Calculated properties

formula  space group  case  theory  remark  theoretical band gap [eV]
In₂S  Cmcm, orthorhombic  biaxial ε∥ = -1.5%, (001) plane  HSE06  -  0.00
AlGa₂PSb₂  P3m1, trigonal  biaxial ε∥ = +2%, (101̄0) plane  HISS  doubtful  0.22